1. Y4AgAl3 (I4/mmm): HISS average volume per atom 23.7 A^3/atom
2. Cs2MgCdAs2 (P-4m2): PBEsol+D3(BJ) average volume per atom 28.4 A^3/atom
3. InHBrI (R3m): LDA average volume per atom 22.0 A^3/atom
4. Al2PSb (P-4m2), (110) in-plane biaxial strain of +2%: r2SCAN average volume per atom 25.2 A^3/atom
5. GaAl2BP4 (P3m1): GFN1-xTB (tight binding) average volume per atom 19.4 A^3/atom
6. CaAu2InS4 (I-42m): BEEF-vdW average volume per atom 22.8 A^3/atom
7. Ga2AlN2P (P3m1), (11-20) in-plane biaxial strain of -1%: PET-OMAD-S (machine-learned potential) average volume per atom 13.5 A^3/atom
8. LiIrTe2 (R-3m): BEEF-vdW average volume per atom 23.6 A^3/atom